[r2SCAN] Ca2Sc4SiS5(101) surface (space group P2/m): surface energy γ = 0.67 J m⁻²
[r2SCAN] LaAlN2 (space group Pna21), (010) surface: surface energy γ = 1.16 J m⁻²
[r2SCAN] SrFe2O4 (space group Cmc21), (110) surface (remark: perhaps lowered by a distortion): surface energy γ = 1.13 J m⁻²
[PBEsol] Pd2InSb(111) surface (space group P4/mmm): surface energy γ = 0.61 J m⁻²
[r2SCAN+rVV10] BeInAsTe(11-23) surface (space group R3m): surface energy γ = 0.67 J m⁻²
[r2SCAN+rVV10] Sc2Si2O7 (space group P43212), (001) surface: surface energy γ = 1.56 J m⁻²
[r2SCAN+D4] Ti2Te(001) surface (space group P4/nmm): surface energy γ = 0.16 J m⁻²
[r2SCAN] tetragonal Ta5Si3(112) surface: surface energy γ = 2.42 J m⁻²